Crystal, Symmetry, Method, Energy separation between the two highest valence bands [eV]
ordered Hg0.5Zn0.5Te, "R3m, rhombohedral", r²SCAN+rVV10, 0.00